Simulation summary

monolayer of WS2, one impact of a neutral 15 eV Ar atom, incident along the normal, aimed at a point 0.1 Å from the highest W atom, on a line that passes 1.77 Å from S at the top and 1.80 Å from S at the top, slab at 0 K by r²SCAN molecular dynamics (remark: one trajectory, not a mean) => greatest depth of the Ar (below the host's highest atom, negative above it) -0.68 Å, closest approach of the projectile to any S atom 2.16 Å, closest approach of the projectile to any W atom 2.29 Å, greatest recoil energy of any of the slab's S atoms 2.22 eV, greatest recoil energy of any of the slab's W atoms 1.56 eV
hydroxylated monoclinic HfO2(-111), with 2.3 terminal OH, 2.3 bridging OH and 2.3 H2O per nm², one impact of a neutral 25 eV Ar atom, incident along the normal, aimed at a point 0.1 Å from the highest Hf atom, on a line that passes 1.78 Å from O 1.0 Å below the top and 0.10 Å from Hf 2.1 Å below the top, slab at 0 K by r²SCAN molecular dynamics (remark: one trajectory, not a mean) => greatest depth of the Ar (below the host's highest atom, negative above it) 0.59 Å, closest approach of the projectile to any H atom 2.23 Å, closest approach of the projectile to any Hf atom 1.58 Å, closest approach of the projectile to any O atom 2.08 Å
Cl-terminated Si(100)-(2×1) (one Cl per dimer atom), one impact of a neutral 75 eV Ar atom, incident along the normal, aimed at a point 0.1 Å from the middle of the widest gap between the top atoms, on a line that passes 1.90 Å from Si 1.2 Å below the top and 0.15 Å from Si 2.5 Å below the top, slab at 0 K by r²SCAN molecular dynamics (remark: the slab is thin for this impact; one trajectory, not a mean) => greatest depth of the Ar (below the host's highest atom, negative above it) 3.92 Å